Simulation summary

Task: estimate the r²SCAN result for ScNi2Si3 [I4/mmm].
Answer: unit cell dimension a 3.784 Å, lattice parameter c 23.55 Å, mass per unit volume 4.859 g/cm3, mean nearest-neighbor separation 2.344 Å, shortest Sc nearest-neighbour distance 2.869 Å and first-shell Sc bond distance (max.) 3.026 Å

Q: What does r²SCAN give for orthorhombic Zn₃SSeTe [Imm2, No. 44]?
A: The first-shell Se bond distance (max.) is 2.464 Å.